According to MACE-MPA-0 (machine-learned potential), Ag5 Mn3 (space group P2/m) has an elastic Debye temperature of 237.7 K.